When ordered InP0.5As0.5 (P-4m2) (+3% uniaxial strain along [100], other dimensions held) is calculated with GFN1-xTB (tight binding), the energy relative to the unstrained cell is 6.718 meV/atom and the uniaxial stress, positive in tension is 2.596 GPa. When TiVSi4 (Amm2) (-2.4% biaxial strain in the (010) plane) is calculated with PET-OMat-S (machine-learned potential), the energy relative to the unstrained cell is 11.47 meV/atom and the mean in-plane stress, positive in tension is -5.700 GPa. When MnFe2CoNi8 (Pmm2) (-2.4% uniaxial strain along [010]) is calculated with PET-OMat-S (machine-learned potential), the energy relative to the unstrained cell is 2.991 meV/atom and the uniaxial stress, positive in tension is -3.496 GPa. When fluorite-type NiSi2 (+3% biaxial strain in the (110) plane, other dimensions held) is calculated with GGA-PBEsol (remark: doubtful), the energy relative to the unstrained cell is 23.61 meV/atom. We ran r²SCAN on Rb5CuSe3 (P-62m) (+3% biaxial strain in the (11-20) plane, other dimensions held) and found that its energy relative to the unstrained cell is 5.401 meV/atom and its mean in-plane stress, positive in tension is 0.686 GPa. We ran GGA-PBE on hexagonal CsMgCl3 (P63/mmc) (-3.6% biaxial strain in the (0001) plane, other dimensions held) and found that its energy relative to the unstrained cell is 9.678 meV/atom and its mean in-plane stress, positive in tension is -1.453 GPa. When ordered In1.5Al0.5O3 (R3) (+1.2% biaxial strain in the (10-10) plane) is calculated with GGA-PBE, the energy relative to the unstrained cell is 2.527 meV/atom and the mean in-plane stress, positive in tension is 3.046 GPa. We ran GGA-PBEsol on rock-salt LaP (Fm-3m) (+1.5% biaxial strain in the (001) plane) and found that its energy relative to the unstrained cell is 6.790 meV/atom and its mean in-plane stress, positive in tension is 2.721 GPa. When Tl2Y2S3O (Pm) (+2% biaxial strain in the (001) plane, other dimensions held) is calculated with PET-MAD-S 1.6 (machine-learned potential), the energy relative to the unstrained cell is 12.81 meV/atom and the mean in-plane stress, positive in tension is 2.454 GPa. When La2PtAlSn2 (Imm2) (+2.4% biaxial strain in the (001) plane) is calculated with SevenNet-l3i5 (machine-learned potential), the energy relative to the unstrained cell is 6.264 meV/atom and the mean in-plane stress, positive in tension is 1.473 GPa. We ran PBE+D3(BJ) on 1T-SnSe2 (P-3m1) (+1% biaxial strain in the (0001) plane) and found that its energy relative to the unstrained cell is 1.618 meV/atom and its mean in-plane stress, positive in tension is 1.060 GPa. We ran PET-OMAD-S+D3(BJ) (machine-learned potential) on Si2O3H2 (R-3) (+1.2% uniaxial strain along [0001]) and found that its energy relative to the unstrained cell is 0.087 meV/atom and its uniaxial stress, positive in tension is 0.234 GPa. We ran optB88-vdW on InGa3Se2S2 (P3m1) (-1.5% biaxial strain in the (0001) plane) and found that its energy relative to the unstrained cell is 3.805 meV/atom and its mean in-plane stress, positive in tension is -1.588 GPa. When ordered In0.75Ga0.25N (Cm) (+2.4% biaxial strain in the (001) plane) is calculated with GFN1-xTB (tight binding), the energy relative to the unstrained cell is 6.945 meV/atom and the mean in-plane stress, positive in tension is 2.809 GPa. When delta-Al3Ni2 (P-3m1) (+1.6% uniaxial strain along [0001], other dimensions held) is calculated with SevenNet-l3i5 (machine-learned potential), the energy relative to the unstrained cell is 2.900 meV/atom and the uniaxial stress, positive in tension is 4.120 GPa. When AgCuAu2Sn2 (Immm) (+1.5% uniaxial strain along [001]) is calculated with PET-OMat-S (machine-learned potential), the energy relative to the unstrained cell is 0.820 meV/atom and the uniaxial stress, positive in tension is 0.843 GPa. We ran EAM (force field) on Fe8Co5Ni3 (P2/m) (+1.6% biaxial strain in the (001) plane) (remark: doubtful: it relaxed to a cell whose proportions differ from the given one's by over 8%) and found that its energy relative to the unstrained cell is 3.047 meV/atom and its mean in-plane stress, positive in tension is 2.695 GPa. We ran PET-OMat-S (machine-learned potential) on an isolated sheet of TiZrPTe2 (+4.8% uniaxial strain in its plane, at right angles to a shortest lattice vector) and found that its energy relative to the unstrained cell is 14.68 meV/atom and its uniaxial stress, positive in tension is 3.952 N/m. When LiBeAs (P4/nmm) (+1.5% biaxial strain in the (110) plane) is calculated with GGA-PBE, the energy relative to the unstrained cell is 1.290 meV/atom and the mean in-plane stress, positive in tension is 0.960 GPa. We ran GGA-PBEsol on GeSi2 (C2/m) (+2.4% uniaxial strain along [100]) and found that its energy relative to the unstrained cell is 5.874 meV/atom and its uniaxial stress, positive in tension is 3.738 GPa. We ran SevenNet-l3i5 (machine-learned potential) on CdZrCSe (P3m1) (-2% uniaxial strain along [0001]) and found that its energy relative to the unstrained cell is 1.392 meV/atom and its uniaxial stress, positive in tension is -0.915 GPa. We ran PET-MAD-S 1.6+D3(BJ) (machine-learned potential) on ordered Sb2S1.5Se1.5 (P2_1/m) (-1% biaxial strain in the (001) plane) and found that its energy relative to the unstrained cell is 1.088 meV/atom and its mean in-plane stress, positive in tension is -0.673 GPa. We ran SevenNet-0 (machine-learned potential) on CoNi2Si6 (Immm) (+1.5% biaxial strain in the (001) plane, other dimensions held) and found that its energy relative to the unstrained cell is 5.676 meV/atom and its mean in-plane stress, positive in tension is 4.475 GPa. We ran EAM (force field) on Fe4Ni (Fmmm) (-0.5% biaxial strain in the (001) plane) and found that its energy relative to the unstrained cell is 0.666 meV/atom and its mean in-plane stress, positive in tension is -1.870 GPa. We ran EAM (force field) on bcc Fe (-1% biaxial strain in the (001) plane) and found that its energy relative to the unstrained cell is 1.518 meV/atom and its mean in-plane stress, positive in tension is -2.048 GPa. When La3Tl (Pm-3m) (+1.5% biaxial strain in the (001) plane, other dimensions held) is calculated with PET-MAD-S 1.6 (machine-learned potential), the energy relative to the unstrained cell is 3.916 meV/atom and the mean in-plane stress, positive in tension is 1.289 GPa. We ran DFT-LDA on MgZn2O3 (P3m1) (+3% biaxial strain in the (10-10) plane) and found that its energy relative to the unstrained cell is 11.48 meV/atom and its mean in-plane stress, positive in tension is 5.386 GPa. We ran PET-OMat-S (machine-learned potential) on V2CrTa3C6 (C2/m) (+2.4% biaxial strain in the (100) plane) and found that its energy relative to the unstrained cell is 18.76 meV/atom and its mean in-plane stress, positive in tension is 12.11 GPa. We ran MACE-MPA-0 (machine-learned potential) on CoNiGeSi (Pm) (-2.4% uniaxial strain along [100], other dimensions held) and found that its energy relative to the unstrained cell is 7.184 meV/atom and its uniaxial stress, positive in tension is -7.901 GPa. When ordered AlSb0.75P0.25 (P-43m) (+3% uniaxial strain along [111]) is calculated with MACE-MPA-0 (machine-learned potential), the energy relative to the unstrained cell is 6.751 meV/atom and the uniaxial stress, positive in tension is 2.626 GPa. We ran r²SCAN on zincblende AlAs (+2.25% biaxial strain in the (001) plane, other dimensions held) and found that its energy relative to the unstrained cell is 11.81 meV/atom and its mean in-plane stress, positive in tension is 3.554 GPa. We ran PET-OMAD-S (machine-learned potential) on C40 TaSi2 (+1.5% uniaxial strain along [1-100]) and found that its energy relative to the unstrained cell is 2.986 meV/atom and its uniaxial stress, positive in tension is 4.351 GPa.